| Crystal | Symmetry | Case | Theory | Remark | Result |
|---|---|---|---|---|---|
| WLuBa2O6 | Fm-3m | (110) face, d_slab = 8.8 Å | r2SCAN meta-GGA | - | WF 3.4 eV |
| PtCoFe | Imm2 | - | EAM (force field) | - | cell volume per atom 12 A^3/atom |
| Al5Ba3 | P6_3/mmc | point defect Ge_Al (3-fold site), 1 of 20 replaced | HSE06 hybrid DFT | - | substitution energy -0.8 eV |
| HgZn4S3Se2 | Imm2 | (100) surface, 5.9 Å film | DFT-LDA | - | electron affinity 4.1 eV |
| Ni4YSb2 | P4_2/mnm | - | PET-OMat-S (machine-learned potential) | - | cell volume per atom 16 A^3/atom |
| Sr3Pt | P6322 | - | r2SCAN meta-GGA | - | unit cell dimension a 7.429 Å; lattice parameter c 7.110 Å; theoretical density 4.475 g/cc; average nearest-neighbor distance 3.014 Å; mean separation ⟨d⟩ between platinum and its 6 closest neighbors 3.014 Å |
| ZnCd5Mg2S8 | Cm | point defect Mg_i^{×}, supercell size: 32 atoms, reference: pure elements | DFT-LDA | doubtful: it includes the strain energy of another functional's geometry | ΔEf 1.4 eV |
| In3AgTi4 | I4/mmm | point defect V_In^{×} (next to 4 In and 8 Ti), supercell size: 32 atoms, reference: pure elements | HSE06 hybrid DFT | doubtful: it includes the strain energy of another functional's geometry | ΔEf 2.6 eV |
| scheelite-type yttrium vanadate | - | point defect Sc_V, 1 of 4 replaced | DFT (PBEsol) | - | net spin magnetic moment per cell 2 Bohr magnetons; largest single-site spin moment (m_max) 0.327 Bohr magnetons |
| La2S2Po | P-3m1 | point defect Bi_Po, 1 of 6 replaced | r2SCAN0 | doubtful: a hybrid seldom loses a moment, so this one has probably kept a false state from its start | calculated maximum bandgap in the neighbourhood of the Fermi energy 1.910 eV; calculated ε(lowest unoccupied) − ε(highest occupied) 0.000 eV; net spin magnetic moment per cell 0.000 Bohr magnetons; largest single-site spin moment (m_max) 0.000 Bohr magnetons |
| In2MgP2 | P6_3/mmc | (10-10) face, d_slab = 13.6 Å | r2SCAN+D4 | - | density of electronic states g(E) within roughly 0.2 eV on either side of the Fermi level 0.418 states/eV per atom |
| As4S3Te3 | - | point defect P_Te (6-fold site) in a sheet, 1 of 6 replaced | PBEsol+D3(BJ) | doubtful: it includes the strain energy of another functional's geometry | substitution energy 0.6 eV |
| Cs2AgAs | Cmcm | neutral Cs interstitial, 32-atom cell | HSE06 hybrid DFT | - | calculated maximum bandgap in the neighbourhood of the Fermi energy 1.494 eV; calculated ε(lowest unoccupied) − ε(highest occupied) 0.000 eV |
| AlV2N | R-3m | - | HSE06 hybrid DFT | - | density of electronic states g(E) within roughly 0.2 eV on either side of the Fermi level 0.629 states/eV per atom; average Fermi velocity 2.722 10⁵ m/s |
| La3Pt2CuIn3 | P-62m | - | SevenNet-l3i5 (machine-learned potential) | - | Voigt–Reuss–Hill shear modulus 18.58 GPa; aggregate Young's modulus Y (VRH) 51.63 GPa; c11 104.0 GPa; c12 66.43 GPa; c13 68.13 GPa; c33 89.56 GPa |
| ZnBaSe2 | P4_2/m | (101) face, d_slab = 8.5 Å | DFT-LDA | - | calculated E_gap 2.3 eV |